formula & theory & d(Hf_ads–Si_surf), shortest [Å] & shortest bond from adsorbate Hf to surface Hf [Å] & d(C_ads–Hf_surf), shortest [Å] & d(H_ads–Hf_surf), shortest [Å] & d(Cl_ads–Hf_surf), shortest [Å] & largest Hf-C bond length inside the adsorbate [Å] \\
\hline
HfCp2Cl adsorbed on Si-terminated HfSi(210) (axes b < c < a) & rev-vdW-DF2 & 2.69 & 3.31 & 2.64 & 2.22 & 2.58 & 2.60 \\